| compound | case | theory | remark | only stable charge state within the gap of amorphous InGaZnO4 [e] |
|---|---|---|---|---|
| V_O–2H complex near the interface of a-SiO2 on a-InGaZnO4 | 0.7 Å into the amorphous InGaZnO4 from interface 2 | r²SCAN | one site in one model; shallow levels aren't counted; the passivant doesn't stay bonded at the defect; includes a wider rearrangement of the stack; its depth differs with its charge | 4 |
| Si on Ga's site near the interface of amorphous HfO2 on amorphous InGaZnO4 | 2.8 Å into the amorphous InGaZnO4 from interface 1 | TASK | one site in one model; shallow levels aren't counted | 1 |
| Ga on Al's site near the interface of amorphous Al2O3 on amorphous InGaZnO4 | 1.8 Å into the amorphous Al2O3 from interface 1, at a site bonded to 4 O | r²SCAN | one site in one model; shallow levels aren't counted | 0.00 |